DFT results

1. tungsten 3-atom cluster on the bare buckled-dimer Si$_{0.5}$Ge$_{0.5}$(100) p(2×2) surface, putative global minimum, including any reaction with the surface: r²SCAN+rVV10 (remark: may include a change of the surface itself; an atom lies within the surface; it reacts with the surface, and a lower structure may well be missing) r$_{min}$(W-W) within the cluster 2.43 Å, shortest adsorbate–Ge(surface) distance 2.47 Å, cluster net charge from Bader analysis 0.94 e, m$_{s}$ of the cluster (Hirshfeld, net) 0.0 Bohr magnetons, binding energy of the cluster to the surface, relative to the free cluster in the same frozen geometry (positive if bound) 14.45 eV